Computed values

Within r2SCAN+rVV10, Y in place of Ti at the head-to-tail 90° domain wall on (101) in tetragonal PbTiO3 (charge -1, defect at (0.5, 0.5, 0.5) of the non-polar parent's cell, one defect per 89 Å² of wall) (remark: not checked against measurements; the periodic cell distorts the wall's potential step; uncorrected for its images' field, which can attract the wall) is found to have a trapping energy of the defect at the domain wall, positive if attractive of 0.128 eV and a defect energy offset between the two domains, magnitude of 0.000 eV.
Si in place of Hf paired with a vacancy of O at the 180° domain wall on (100) in polar orthorhombic (Pca21) Hf0.5Zr0.5O2 (with the tetragonal pattern reversed and the polar layers in register, cations ordered in planes that alternate along c, charge 0, defect at (0, 0, 0) and (0.25, -0.25, 0.25) of the non-polar parent's cell, 3-fold O site, one defect per 51 Å² of wall) was studied in r2SCAN+rVV10 (remark: not checked against measurements; the defect partly reverses its neighbours; the wall slides freely from some places), where its trapping energy of the defect at the domain wall, positive if attractive equals 0.192 eV.
Sr in place of Hf at the head-to-tail 90° domain wall on (011) in polar orthorhombic (Pca21) HfO2 (a twin that exchanges b and c, by the operation (a,c,b), charge -2, defect at (0, 0, 0) of the non-polar parent's cell, one defect per 74 Å² of wall) was studied in HSE06 on r2SCAN+rVV10 geometries (remark: not checked against measurements; the periodic cell distorts the wall's potential step; the wall slides freely from some places; the wall is held partway through a step, so it depends on the defects' spacing; uncorrected for its images' field, which can attract the wall), where its trapping energy of the defect at the domain wall, positive if attractive equals 0.189 eV.